DFT results

| Crystal | Symmetry | System | Theory | Remark | Principal ²⁹Si hyperfine value (smallest in size) [MHz] | Principal ²⁹Si hyperfine value (middle in size) [MHz] | Principal ²⁹Si hyperfine value (largest in size) [MHz] |
|---|---|---|---|---|---|---|---|
| 3C-SiC | F$\bar{4}$3m | Mg$_\text{Si}$ defect, 3C polytype, charge +1, spin 3/2, about Td symmetry, nucleus: Si with 4 C at 1.88 to 1.89 Å, 3.58 Å from the atom with the most spin, mean of 6 alike | hybrid DFT (HSE06) | the isotropic part lacks core polarization | 0.40 | 0.67 | 0.79 |
| Si | - | Te$_\text{Si}$–Sb$_\text{Si}$, charge 0, spin 1/2, about C3v symmetry, nucleus: Si with 4 Si at 2.34 to 2.36 Å, 5.75 Å from the atom with the most spin, mean of 3 alike | hybrid DFT (HSE06) | the cell is far too small for this state; the isotropic part lacks core polarization | -21.2 | -21.4 | -22.3 |
| β-Si3N4 | P63/m | Bi on Si's site, charge 0, spin 1/2, about Cs symmetry, nucleus: Si with 4 N at 1.67 to 1.75 Å, 1.67 Å from the atom with the most spin, mean of 2 alike | hybrid DFT (HSE06) | this charge is never the stable one; the isotropic part lacks core polarization | 5.99 | 8.81 | 9.34 |